Computed values

Crystal; Symmetry; Theory; Result
CsRbAgBi; P21/m; DFT-HSE06; computed bandgap energy 1.44 eV
K3Mn2I2Cl5; I4/mmm; r²SCAN+U+rVV10; Mn-projected spin moment magnitude from a calculation with spin-orbit coupling 4.45 μB
Ta2Sb2S7; Imm2; DFT-HSE06; computed bandgap energy 0.65 eV
Pd3InSb2; Cmcm; DFT-r2SCAN; "imaginary part of the interband dielectric function at 3 eV 8.4; imaginary part of the interband dielectric function at 5 eV 6.9"
Cl8 Ge2 La1 Rb1; #2; r²SCAN+rVV10 shifted to the HSE06 gap; "long-wavelength index of refraction 1.84; electronic part of the relative permittivity (ε_el) 3.38; refractive index at 589 nm 1.89; long-wavelength refractive-index anisotropy 0.108; refractive-index anisotropy at 589 nm 0.131; Abbe number 23"
Fe1 Ir2 La2; #71; DFT-r2SCAN; "DOS at the Fermi level (SOC included) 0.65 per eV per atom; cohesive energy with SOC 5.58 eV per atom"
LiNbIrIn; F-43m; DFT-r2SCAN; m_e* 0.39 mₑ
cubic hafnium pyrophosphate; #205; DFT-HSE06; "computed minimum vertical gap between the valence and conduction bands 7.32 eV; computed band gap including spin-orbit coupling 7.20 eV; computed E_g^dir (with SOC) 7.27 eV"
Ir1 Nb1 Pt1 Rh1; #47; DFT-r2SCAN; "C11 462 GPa; C12 219 GPa; C13 215 GPa; C22 462 GPa; C23 210 GPa; C33 459 GPa"
Ce1 Ge2 Ni1 Ru1; #129; DFT-r2SCAN; formation energy -0.71 eV per atom
C14H12ClNO; #7; r²SCAN+rVV10; "C44 6.3 GPa; C55 9.8 GPa; C66 3.8 GPa; C15 8.3 GPa; C25 -0.7 GPa; C35 -1.3 GPa"
C11H10CdN2O5; #2; r²SCAN+rVV10; "C44 7.5 GPa; C55 14.8 GPa; C66 10.4 GPa; C14 2.4 GPa; C15 0.0 GPa; C16 8.7 GPa"